tetragonal C2FeLaMo [#119] was studied in TM, where its volume equals 13.5 Å³ per atom.

rhombohedral Br2FrK [#166] (using the FrKCl2 cell parameters) was studied in r2SCAN+D3(BJ) (remark: without LO-TO splitting), where its top optical phonon equals 150 cm⁻¹.

WZ aluminum arsenide (uniaxially strained by +2.4% along [0001]) was studied in LDA, where its theoretical smallest direct gap equals 1.513 eV. As measured, unstrained AlAs (zincblende, F-43m) has a smallest direct gap of 3.14 eV (300 K, transmission).

tetragonal PbO2 (lead dioxide) [#141] was studied in WC, where its density of states within about 0.2 eV of the Fermi level equals 0.519 states/eV per atom.

Within PBEsol, tetragonal ordered Zr0.25Ti0.75TaSi [#107] is found to have a volume of 16.6 Å³ per atom.

Within r2SCAN, trigonal AlIn5P4Sb2 [#156] (uniaxially strained by +0.75% along [1-100]) is found to have a mean transverse strain of -0.239 %.

Within HSE06+D3, orthorhombic F3H2P [#63] (at 1.5 GPa) is found to have a lowest optical phonon at the zone centre (negative if imaginary) of -35.43 cm⁻¹.

Within LDA, tetragonal ordered K0.5Na0.5TlSi [#99] is found to have a volume of 26.2 Å³ per atom.

trigonal GaTi3Zn2 [#164] was studied in HSE06, where its density of states within about 0.2 eV of the Fermi level equals 0.545 states/eV per atom.

tetragonal Mo2Nb2RhTa [#107] (at 4 GPa) was studied in r2SCAN, where its lowest optical phonon at the zone centre (negative if imaginary) equals 73.39 cm⁻¹.

Within rVV10, monoclinic FeSe2TaTe [#6] (remark: not the ground state) is found to have a density of states within about 0.4 eV of the Fermi level of 0.595 states/eV per atom, a spin polarisation near the Fermi level of 2.30 %, a shear modulus (Hill average) of 20.68 GPa, a Young's modulus (Hill average) of 52.49 GPa, a highest zone-centre vibration of the computed cell of 285.8 cm⁻¹ and a largest spin moment on one atom of 1.901 μB.

monoclinic GaGeMg2 [#5] was studied in PET-OMat-S (machine-learned potential), where its highest zone-centre vibration of the computed cell equals 271.6 cm⁻¹.

hexagonal InMgN2Ti4 [#187] was studied in PBEsol, where its density of states within about 0.2 eV of the Fermi level equals 0.562 states/eV per atom, its shear modulus (Hill average) equals 85.32 GPa, its Young's modulus (Hill average) equals 209.2 GPa, its elastic constant C11 equals 251.4 GPa, its elastic constant C12 equals 66.69 GPa and its elastic constant C13 equals 69.32 GPa.

Na2TiF6 [P-62m] was studied in BLYP, where its mean electron mass equals 2.82 electron masses.

monoclinic ClHIK [#6] was studied in PET-OMat-S (machine-learned potential), where its energy of formation equals -1.13 eV per atom.

rhombohedral BrF2K [#166] was studied in r2SCAN-L, where its energy of formation equals -1.86 eV per atom.